With r2SCAN+rVV10//rev-vdW-DF2, we obtain for NbCl$_{5}$* + SiH$_{3}$* → NbCl$_{4}$* + SiH$_{3}$Cl* on NbSi$_{2}$(10$\bar{1}$2) (Si termination) (remark: this method puts whole depositions too far uphill) a surface reaction energy ΔE, each adsorbate in its own cell of -0.04 eV. With rev-vdW-DF2//r2SCAN+rVV10, we obtain for the reaction Cl* + H* → HCl(g) (recombinative desorption) at neighbouring atoms of two dimers in one row (Ge-Cl and Ge-H) on clean Ge(001)-(2×1) apart from the reaction site (2.56 nm² cell) (remark: not checked against measurements) a reaction energy to the separated products of 1.45 eV, an E$_{rxn}$, adsorbed final state, no desorption of 1.13 eV and a desorption energy of the gaseous product of 0.33 eV. With RPBE//rev-vdW-DF2, we obtain for the reaction Ir(acac)3* → Ir(acac)2* + acac* on Ir(211) (acac: acetylacetonate) (remark: this method puts whole depositions too far uphill) a surface reaction energy ΔE, each adsorbate in its own cell of -2.54 eV. With rev-vdW-DF2, we obtain for the reaction Mo(OH)Cl4* + H* → MoCl4* + H2O* on Si-terminated Mo3Si(110) (remark: this method puts whole depositions too far uphill) a surface reaction energy ΔE, each adsorbate in its own cell of 0.13 eV. With r2SCAN+rVV10, we obtain for the reaction Si-O + NH3 → Si-NH2 + H-O of one molecule with one Si-O bond in borophosphosilicate glass with three B and two P to 14 Si (modelled as Si28B6P4O75) (at one 1.66 Å bond picked for a low transition state, with the attacked Si bonded to 4 O, and the leaving O to 1 P and 1 Si at an angle of 123° to the bond) (remark: this method missed its lab check on reaction energies; the glass is a bond-switching model; other bonds change too; includes a lasting rearrangement of the glass) a reaction energy relative to the gas-phase molecule and the pristine glass (negative = exothermic) of -0.06 eV. Calculations on the reaction N-H* + LaCp3 → N-La(C5H5)2* + CpH (LaCp3 = tris(cyclopentadienyl)lanthanum) on non-crystalline Si$_{3}$N$_{4}$ with 4.3 surface NH$_{2}$ and 4.3 surface NH per square nanometer (1.16 nm² cell) with optB88-vdW//r2SCAN+rVV10 (remark: not checked against measurements; its edge-sharing tetrahedra may be unusually reactive; one patch of a glass that a learned potential made; the slab has a lower form) yield a reaction energy from the separated reactants to the adsorbed products of -1.11 eV, a ΔE$_{r}$ for non-interacting reactants going to non-interacting products of -0.46 eV and a desorption energy of the gaseous by-product of 0.65 eV. With HSE06-D3(BJ)//r2SCAN+rVV10, we obtain for the reaction H* + H* → H2(g) (recombinative desorption) at neighbouring atoms of two dimers in one row (Si-H and Si-H) on H-covered Si(001)-2×1, calculated in a cell of four dimers (1.18 nm² cell) (remark: not checked against measurements) a reaction energy to the separated products of 2.33 eV, an E$_{rxn}$, adsorbed final state, no desorption of 2.25 eV and a desorption energy of the gaseous product of 0.08 eV. Calculations on the reaction C6H6 → C6H5* + H* (by C-H scission) on clean W(110) surface (1.13 nm² cell) with optB88-vdW//r2SCAN+rVV10 (remark: not checked against measurements) yield a reaction energy from the separated reactants to the adsorbed products of -2.33 eV.